DFT results

TiIr3 [P63/mmc]; DFT (PBEsol); density of electronic states g(E) within roughly 0.4 eV on either side of the Fermi level: 0.836 states/eV per atom
HfCrP [Pnma]; PBEsol+SOC; density of electronic states g(E) within roughly 0.4 eV on either side of the Fermi level: 0.850 states/eV per atom; max. atomic spin moment ms: 0.913 μ_B; largest absolute orbital contribution to an atom's magnetic moment: 0.010 μ_B